Computed values

compound	space group	system	functional	remark	result
Ta$_5$Ni$_2$	I4/mmm	using the Ta$_5$Pd$_2$ cell parameters	r²SCAN	-	⟨d$_{NN}$⟩ 2.761 Å; average Ni-site bond length (14 nearest neighbors) 2.886 Å
Mg$_2$BiSbO$_6$	R-3	-	SevenNet-0 (machine-learned potential)	-	elastic stiffness constant C$_{44}$ 65.62 GPa; Poisson's ratio ν$_H$ in the Hill approximation 0.284; polycrystalline P-wave velocity 6.116 km s⁻¹; transverse wave speed c$_T$ in a polycrystalline solid 3.360 km s⁻¹; Debye temperature (elastic) 474.2 K
Sr$_2$LaNbO$_6$	Fm-3m	-	vdW-DF2	-	calculated band gap 3.07 eV
MgCu2InGaS5	Cm	-	LDA	doubtful: it includes the strain energy of another functional's geometry	MgCu$_2$In$_2$S$_5$–MgCu$_2$Ga$_2$S$_5$ mixing energy (Cm endmembers as reference) 2.172 meV per atom
CsRbNa2Ti2O6	Amm2	-	r²SCAN	-	m$_e$* 1.74 m₀
V2Se3Te	P-6m2	-	HSE06+D3(BJ)	-	lowest zone-center optical phonon frequency (negative if imaginary) -213.9 1/cm
TiClI$_3$	P6$_3$mc	at 6 GPa	HSE06+D3	-	volume strain ε$_V$ -31.69 %
Ir$_4$Ga$_3$Zn	P4/mmm	-	PBEsol	without LO-TO splitting	top zone-centre optical mode 265 1/cm